DFT results

With HSE06, we obtain for a (001)-oriented surface of ScAsSe (Pnma, #62) (slab thickness = 13.6 Å) an electron affinity of 4.36 eV.